When O hopping along Si³⁺-S(for O)-Ge(for Si⁴⁺) at a Si(001)/SiO2 interface, model A (across 2: Si-O-Si 124°) is calculated with HSE06, the formation energy E_f relative to the atom in bulk crystalline Si is 1.78 eV and the E_mig is 1.38 eV.

We ran r²SCAN on substitutional Sn on Si site 1 (3 Ge and 1 Si neighbours) in plane 2 of the a-Ti0.50(Si,Ge)0.50/Si0.5Ge0.5 contact (wide sample 1) and found that its ΔV on dopant incorporation is 6.61 Å³, its residual energy after dopant removal is 0.0011 eV and its absolute value of the volume change that persists after the dopant is removed is 0.10 Å³.

When the Ru (10-15) GB containing a vacancy at its loose site is calculated with LDA (SIESTA, unrelaxed, minimal basis), the specific resistance is 0.5276 fΩ m².

When the insertion of SiHCl into H3Si-NH2 is calculated with MP2 (PySCF), the E(TS) − E(separated reactants) for insertion is -27.46 kJ mol⁻¹ and the net energy change from reactants to products is -209.44 kJ mol⁻¹.

We ran HSE06 (VASP, unrelaxed) on Ga for Ge in plane 1 (site 1, with 1 Ti, 2 Ge and 2 Si as neighbours) at a contact of amorphous Ti0.33(Si,Ge)0.67 on Si0.5Ge0.5, sample 4 and found that its bulk-to-site segregation energy is -1.03 eV and its change in electron barrier height (ΔΦB,n) is 0.162 eV.

When a (10-12) grain boundary in Ru with S for its roomy atom, in a 2-fold cell is calculated with PET-MAD (a learned potential), the segregation energy normalized by the number of defects is -0.0357 eV, the grain boundary formation energy is 0.722 J m-2 and the excess volume is 0.589 Å.

When the Mo Σ5(100) twist GB, configuration 2, with a tight-site vacancy is calculated with r²SCAN, the segregation energy normalized by the number of defects is -2.06 eV, the grain boundary formation energy is 2.89 J m-2, the excess volume is 0.336 Å and the specific resistance is 1.078 fΩ m².

When oxygen on a monolayer of Rh on Pt(111), after 1000 L of O2 at 250 K is calculated with r2SCAN (VASP), the incremental adsorption energy per atom for the last O atoms is -1.77 eV and the mean adsorption energy of oxygen is -2.23 eV.